Calculated properties

Within r2SCAN molecular dynamics, the recoil ejection of OH from the surface of α-quartz SiO2(10-10) with 7.6 vicinal silanols per nm² (OH with 1 O-Si bond to the surface given 7.778 eV of translational energy straight out along the normal, its O starting 0.01 Å under the highest atom, single run in a 1.31 nm² cell at 0 K) is found to have a backward pull on the OH unit 5.97 fs into the trajectory of 4.73 eV/Å, a backward pull on the OH unit 13.09 fs into the trajectory of 4.06 eV/Å, a backward pull on the OH unit 21.87 fs into the trajectory of 2.45 eV/Å, a backward pull on the OH unit 33.87 fs into the trajectory of 1.11 eV/Å, a backward pull on the OH unit 48.87 fs into the trajectory of 0.50 eV/Å and a backward pull on the OH unit 66.87 fs into the trajectory of 0.19 eV/Å.
Within r2SCAN molecular dynamics, the recoil ejection of OH from the surface of aminated monoclinic HfO2(001), with 3.8 bridging NH2 and 3.8 bridging OH per nm² (1.06 nm² cell, 0 K, one simulation of a 8.422 eV kick along the outward normal to the whole OH unit, which is anchored by 2 O-Hf bonds and whose O sits 1.69 Å below the top atom) is found to have a backward pull on the OH unit 51.53 fs into the trajectory of 0.64 eV/Å, a backward pull on the OH unit 63.35 fs into the trajectory of 0.46 eV/Å and a backward pull on the OH unit 75.2 fs into the trajectory of 0.27 eV/Å.